Calculations on Ga2ZrTiSe2 [P4mm] with r2SCAN+rVV10 (remark: the magnetic order is undecided) yield a magnetization M of 0.00 μB per atom.
With DFT (r2SCAN), we obtain for the (10-11) surface of TbPtP [#187] a surface energy per unit area of 1.22 J m-2.
Calculations on NaGaF4 [#12] with DFT (r2SCAN) yield a magnetization M of 0.00 μB per atom.
Calculations on the (01-15) surface of PbCd2Br6 [#166] with r2SCAN+rVV10 (remark: perhaps lowered by a distortion) yield a surface energy per unit area of 0.25 J m-2.
Calculations on MgCuAs [P4/nmm] with DFT (r2SCAN) yield a magnetization M of 0.00 μB per atom.
With DFT-PBE, we obtain for the (110) surface of Cu3Au-type TiIr3 a surface energy per unit area of 2.80 J m-2.
With DFT (r2SCAN), we obtain for Zr2Ga6H [I4/mmm] an average volume per atom of 15.7 A^3/atom.
With r2SCAN+rVV10, we obtain for GeRu2Mo4Se8 [#2] (remark: the magnetic order is undecided) a magnetization M of 0.05 μB per atom.
With VASP (PBE, half hole), we obtain for the strained H2N-Si(O)-O-Si(NH)-OH dimer (ε = +0.5%) an O 1s XPS peak shift of 0.62 eV and a Si 2p XPS shift of the right-hand atom of 1.75 eV.
Calculations on Na3Li(CO3)2 [#12] with hybrid DFT (HSE06) yield a computed bandgap energy of 6.32 eV.
Calculations on Ag2Au3S5 [#12] with hybrid DFT (HSE06) yield a computed bandgap energy of 0.83 eV.
With r2SCAN+rVV10, we obtain for the (110) surface of NaCl-type vanadium monohydride a workfunction of 3.83 eV.
With VASP (PBE, initial state), we obtain for the H–Si(μ-O)Si–OH surface dimer an O 1s XPS peak shift of -0.02 eV.
With DFT (r2SCAN), we obtain for ScOsSi [#189] a heat of formation of -0.88 eV/atom.
Calculations on CaSn3 [#221] with DFT-PBE yield a ρ_calc of 6.04 g/cc, an energy relative to competing phases of -36 meV/atom, a cohesion energy of 3.25 eV/atom and a D(EF) of 0.25 per eV per atom. In the lab, it shows a density of 6.01 g/cm³ (273 K).
Calculations on beryllium-doped c-BN with a doping level of 10^18.7 cm⁻³, grown in 10^−3.5 bar of hydrogen at 1700 °C (anion share 1) and post-annealed at 575 °C with VASP (PBEsol) (remark: hydrogen from H2 or its compound with the anion, whichever gives it the lower chemical potential; in holes, at the solubility limit) yield a log10 of the maximum achievable doping in cm⁻³ of 19.92.